Simulation summary

Within HSE06, MnFe3 (P63/mmc) is found to have a DOS within ~0.2 eV of E<sub>F</sub> of 0.450 states/eV per atom, a DOS spin polarization near E<sub>F</sub> of -44.01 % and a largest local magnetic moment (spin contribution) of 4.117 Bohr magnetons.